DFT results

Compound	Space group	Method	Calculated band gap [eV]
FeNi$_3$O$_4$	C2/m	r2SCAN+U	1.96